compound & system & method & remark & E_seg(Y) relative to the slab's central layers (negative means segregation is preferred) [eV per Y] \\
\hline
freestanding HfO2 membrane with (-111) faces and 6 cation layers, derived from the monoclinic P21/c polymorph & bare, doped with 1 Y for Hf and 1 interstitial H per 44 Å² cell, dopants in the second cation layer & PBEsol on r²SCAN+rVV10 geometries & the same calculation in r2SCAN+rVV10 missed its lab check & 0.020 \\